First-principles data

DFT-HSE06 run on monoclinic HfO2 (P21/c), As on Hf's site, charge 0, spin 1/2, about C1 symmetry, nucleus: Hf with 7 O at 2.03 to 2.24 Å, 3.69 Å from the atom with the most spin (remark: this charge is never the stable one; the isotropic part lacks core polarization) finished: principal component of A(¹⁷⁷Hf) with the smallest absolute value = 10.4 MHz, intermediate-magnitude principal value of the ¹⁷⁷Hf hyperfine tensor = 10.7 MHz, largest-magnitude principal value of the ¹⁷⁷Hf hyperfine tensor = 15.2 MHz
DFT-HSE06 run on HfZrO4 (Pc), Al on Zr's site next to a vacancy of O, polar orthorhombic phase, Hf and Zr in alternate (001) planes, charge +2, spin 1/2, on the O site with 2 Hf and 2 Zr at a mean 2.19 Å, about C1 symmetry, nucleus: Hf with 7 O at 2.02 to 2.34 Å, 2.34 Å from the atom with the most spin (remark: the isotropic part lacks core polarization) finished: principal component of A(¹⁷⁷Hf) with the smallest absolute value = -7.25 MHz, intermediate-magnitude principal value of the ¹⁷⁷Hf hyperfine tensor = -7.76 MHz, largest-magnitude principal value of the ¹⁷⁷Hf hyperfine tensor = -8.17 MHz
DFT-HSE06 run on Si, Hf_i defect, charge +2, spin 1, about C3v symmetry, nucleus: Hf with 10 Si at 2.52 to 2.85 Å, part of the defect and with the most spin (remark: hardly checked against measurements for such a metal; the ground state is unsure; the orbital term is left out, and may be large; the isotropic part lacks core polarization) finished: principal component of A(¹⁷⁷Hf) with the smallest absolute value = -1.60 MHz, intermediate-magnitude principal value of the ¹⁷⁷Hf hyperfine tensor = -1.60 MHz, largest-magnitude principal value of the ¹⁷⁷Hf hyperfine tensor = -8.12 MHz